Q: What does GGA-PBE give for the (001) surface of Tc [Fm-3m] (3.9 Å film)?
A: The surface energy per unit area is 2.8 J m⁻².